{"formula": "Ti3Sn2Sb2 (titanium tin antimonide)", "sg": "No. 12", "case": "(0 0 1) surface, thickness t = 16.1 Å", "xc": "PBEsol", "mean nearest-neighbour distance [Å]": 2.721, "slab thickness d between the centres of the outermost atoms [Å]": 13.85, "shortest interatomic distance d_min [Å]": 2.631}
{"formula": "bcc Fe", "sg": "Im-3m", "case": "(111) surface, 12.2 Å film", "xc": "PBE", "mean nearest-neighbour distance [Å]": 2.420, "slab thickness d between the centres of the outermost atoms [Å]": 11.33, "shortest interatomic distance d_min [Å]": 2.375}
{"formula": "PdPtTe2", "sg": "P-3m1", "case": "(11-20) surface, 8.4 Å film", "xc": "PBEsol", "mean nearest-neighbour distance [Å]": 2.672, "slab thickness d between the centres of the outermost atoms [Å]": 6.345, "shortest interatomic distance d_min [Å]": 2.625}
{"formula": "TaW intermetallic", "sg": "No. 65", "case": "(1 0 0) surface, thickness t = 6.4 Å", "xc": "LDA", "mean nearest-neighbour distance [Å]": 2.623, "slab thickness d between the centres of the outermost atoms [Å]": 4.667, "shortest interatomic distance d_min [Å]": 2.608}
{"formula": "ordered Sr0.5Ca0.5Br2", "sg": "No. 166", "case": "(11-20) surface, thickness t = 7.8 Å", "xc": "PBE", "mean nearest-neighbour distance [Å]": 3.044, "slab thickness d between the centres of the outermost atoms [Å]": 5.360, "shortest interatomic distance d_min [Å]": 2.915}
{"formula": "MnPSeS2", "case": "two-dimensional crystal", "xc": "PBEsol", "remark": "not the ground state", "mean nearest-neighbour distance [Å]": 2.171, "thickness t measured between outermost atomic centres [Å]": 3.426, "a [Å]": 6.028, "b [Å]": 10.46, "average distance between each Se atom and its closest neighbour [Å]": 2.202, "average distance between each S atom and its closest neighbour [Å]": 2.047}
{"formula": "4H-tin disulfide", "case": "two-dimensional crystal, 5 layers thick", "xc": "PBE+D3(BJ)", "mean nearest-neighbour distance [Å]": 2.580, "thickness t measured between outermost atomic centres [Å]": 26.32, "average interlayer distance d [Å]": 5.840}
{"formula": "GaAlO3 (gallium aluminum oxide)", "sg": "No. 148", "case": "(0001) surface, thickness t = 13.4 Å", "xc": "PBE", "mean nearest-neighbour distance [Å]": 1.880, "slab thickness d between the centres of the outermost atoms [Å]": 11.46, "shortest interatomic distance d_min [Å]": 1.793}
{"formula": "ordered Sc0.75Al0.25N", "sg": "No. 139", "case": "(1 0 0) surface, thickness t = 8.8 Å", "xc": "PBEsol", "mean nearest-neighbour distance [Å]": 2.099, "slab thickness d between the centres of the outermost atoms [Å]": 6.612, "shortest interatomic distance d_min [Å]": 2.022}
{"formula": "ordered Zr0.5Ti0.5Si", "sg": "No. 31", "case": "(1 0 0) surface, thickness t = 7.4 Å", "xc": "PBEsol", "mean nearest-neighbour distance [Å]": 2.490, "slab thickness d between the centres of the outermost atoms [Å]": 5.713, "shortest interatomic distance d_min [Å]": 2.377}
{"formula": "B1 potassium iodide", "case": "(0 0 1) surface, thickness t = 17.5 Å", "xc": "PBEsol", "mean nearest-neighbour distance [Å]": 3.480, "slab thickness d between the centres of the outermost atoms [Å]": 14.08, "shortest interatomic distance d_min [Å]": 3.456}
{"formula": "RbInTe2 (rubidium indium telluride)", "case": "(101)-oriented film, around 8 angstroms thick, outermost rubidium swapped out for cesium", "xc": "PBEsol", "mean nearest-neighbour distance [Å]": 2.959, "thickness t measured between outermost atomic centres [Å]": 6.941, "nearest-neighbour distance from a substitution site to the rest of the slab [Å]": 3.729}